Simulation summary

Neutral interstitial S (S_i) in rhodium sulfide (Rh3S8) (R-3) (33-atom cell, Rh-rich) was studied in r2SCAN+rVV10 (remark: doubtful: it includes the strain energy of another functional's geometry), where its ΔEf equals 3.85 eV.

C-site Si (SiC) (next to 3 Hf, 1 Nb and 2 Ta) in hafnium tantalum niobium carbide (Hf3Ta4NbC8) (P2/m) (1 in 16) was studied in r²SCAN, where its DOS within ~0.4 eV of EF equals 0.268 states/eV per atom.

Within HSEsol+SOC, a (11-20)-oriented ordered Ga0.75Al0.25N surface (R3m) (4.7 Å film) is found to have an E_vac − E_CBM of 3.70 eV.

The (11-20) surface of PtAuAg2 (P-6m2) (8.4 Å film) was studied in r²SCAN, where its work function equals 4.54 eV.